- Ti3Te5 (P-1), neutral Te vacancy defect (Vac_Te) (site 3 of 5), supercell size: 32 atoms, chemical potential limit: Te-rich: DFT-PBEsol ΔE_f 3.02 eV
- Zr3VSe8 (R-3m), sheet, 2 layers: r²SCAN+D3(BJ) electronic DOS in a window of about ±0.2 eV centered on the Fermi energy 0.317 states/eV per atom, spin polarisation of the electronic states near the Fermi level 74.02 %, highest spin magnetic moment among all atomic sites 1.502 Bohr magnetons